Ru-Co-Al compound Ru2CoAl3 (space group P-3m1, No. 164), Ag-for-Ru substitution, 1 out of 12 by vdW-DF2 -> N(E) within ~0.4 eV of EF 0.579 states/eV per atom
calcium silver aluminum silicide CaAg4Al8Si (space group P4mm, No. 99), neutral Si on the Ag site (site 4 of 4), 28-site supercell, all Δμ = 0 relative to the elemental phases by r2SCAN -> formation energy E_f 0.24 eV
Mn4Al4SiGe3 (space group I4mm) by optPBE-vdW -> magnetic moment per atom 0.54 μB/atom
TiCoGeSi (space group Pmn21, No. 31), (100) slab, 7.6 Å thin film by r2SCAN+rVV10 -> N(E) within ~0.2 eV of EF 0.685 states/eV per atom
Ag-Co-Al compound Ag3Co3Al2 (space group Pm, No. 6) by PBEsol+DMFT -> maximum long-time d-shell magnetic moment in the paramagnetic phase 1.191 μB, instantaneous d-shell moment (maximum over sites) 1.685 μB, quasiparticle mass enhancement factor m*/mb 2.817
ordered Hf0.7Zr0.3 (space group Immm, No. 71), (100) slab, 9.6 Å thin film by SevenNet-l3i5 (machine-learned potential) -> γ_surf 0.91 J/m^2
scandium titanium tantalum oxide ScTiTaO6 (space group P42nm, No. 102) by PBEsol -> ε(0) 59.2
rubidium chloride RbCl2 (space group I4/mmm, No. 139), (100) slab, 6.7 Å thin film by HSE06 -> γ_surf 0.26 J/m^2
ordered Cd0.5Zn0.5Se0.5Te0.5 (space group Cc, No. 9) by HISS -> computed bandgap 2.05 eV
Ba2MgAs2 (space group Cmc21), (100) surface, 6.8 Å film by HSE06 -> computed bandgap 0.57 eV
La2Ir4SbAs3 (space group P-4m2) by MS0 -> N(E) within ~0.4 eV of EF 0.502 states/eV per atom
Zr3TaSi2 (space group Fmm2), (110) surface, 4.5 Å film by r2SCAN -> N(E) within ~0.2 eV of EF 0.878 states/eV per atom
scandium indium aluminum nitride ScInAlN3 (space group P2/m, No. 10), neutral vacancy on the In sublattice (site 2 of 2), 48-atom supercell by vdW-DF-cx (remark: doubtful: the moment doesn't fit the electron count, so bands are partly filled on this k-mesh) -> computed largest energy gap near the Fermi level 1.315 eV, computed HOMO-LUMO energy gap ΔEHL 0.000 eV
Li4BaSrO4 (space group C2/m) by r2SCAN (remark: doubtful) -> orientationally averaged effective hole mass (harmonic average) 1.507 m_0
Sc-Ga-Sn compound Sc2GaSn3 (space group I41/amd, No. 141), (001) slab, 7.5 Å thin film by r2SCAN+D3(BJ) -> γ_surf 1.19 J/m^2
SrFeCoSi2 (space group I-4m2), (100) surface, 7.9 Å film by HISS (remark: doubtful) -> work function φ 3.76 eV
Sr2SnI6 (space group R-3m), Bi substituting for Sn, 1 in 4 by r2SCAN+D3(BJ) (remark: doubtful: the moment doesn't fit the electron count, so bands are partly filled on this k-mesh) -> computed largest energy gap near the Fermi level 1.300 eV, computed HOMO-LUMO energy gap ΔEHL 0.000 eV
ordered In0.2Al0.8Sb (space group I-4m2, No. 119), (100) slab, 6.6 Å thin film by HISS+SOC (remark: doubtful: it includes the strain energy of another functional's geometry) -> γ_surf 0.68 J/m^2
zirconium tantalum aluminum carbide ZrTaAlC (space group P63mc, No. 186) by PBEsol -> E_f -0.67 eV/atom
Ca2BiPO6 (space group Cmc21, No. 36) by OFR2 -> E_f -2.54 eV/atom
Cu2Pd4AuSn (space group Amm2) by PET-MAD-S 1.6 (machine-learned potential) -> bulk modulus B 138 GPa
U2SbN2 (space group I4/mmm), (101) surface, 10.9 Å film by LDA -> γ_surf 1.64 J/m^2
ordered W0.5Mo0.5S2, sheet by HSE06 -> IP 6.29 eV
In2Al6As3Sb5 (space group R3m), neutral Al vacancy (site 4 of 6), 48-atom cell, from the pure elements by PBEsol -> formation energy E_f 3.36 eV